DFT results

amorphous Ge₅As₃₆Se₅₉ was studied in r²SCAN with HSE06's shift (remark: a learned potential made the glass), where its refractive index at 1550 nm equals 2.739.
Within r²SCAN with HSE06's shift, amorphous Ge36As13Te51 (remark: a learned potential made the glass) is found to have a refractive index at 1550 nm of 4.453.
amorphous Sb34Ge12Se54 was studied in r²SCAN with HSE06's shift (remark: a learned potential made the glass), where its refractive index at 1550 nm equals 3.426.
Within r²SCAN with HSE06's shift, amorphous Ge₃₅Si₂₆Se₃₉ (remark: a learned potential made the glass) is found to have a refractive index at 1550 nm of 3.443.
Within r²SCAN with HSE06's shift, amorphous Ge₃₀Te₂₈Se₄₂ (remark: a learned potential made the glass) is found to have a refractive index at 1550 nm of 3.102.
Within r²SCAN with HSE06's shift, amorphous Ge₈Te₆₆Se₂₆ (remark: a learned potential made the glass) is found to have a refractive index at 1550 nm of 4.273.
amorphous Sb₁₂Te₇₅Se₁₃ was studied in r²SCAN with HSE06's shift (remark: a learned potential made the glass), where its refractive index at 1550 nm equals 4.760.
Within r²SCAN with HSE06's shift, amorphous Ge₃₂Sb₂₇Te₄₁ (remark: a learned potential made the glass) is found to have a refractive index at 1550 nm of 5.070.
amorphous Si₅₀Te₅₀ (at.%) was studied in r²SCAN with HSE06's shift (remark: a learned potential made the glass), where its refractive index at 1550 nm equals 3.179.
Within r²SCAN with HSE06's shift, amorphous Ge₃₆Te₃₂Se₃₂ (remark: a learned potential made the glass) is found to have a refractive index at 1550 nm of 3.308.
amorphous Ga₂₃As₃₇S₄₀ was studied in r²SCAN with HSE06's shift (remark: a learned potential made the glass), where its refractive index at 1550 nm equals 2.844.
Within r²SCAN with HSE06's shift, amorphous Ge₂₅Se₄₆S₂₉ (remark: a learned potential made the glass) is found to have a refractive index at 1550 nm of 2.297.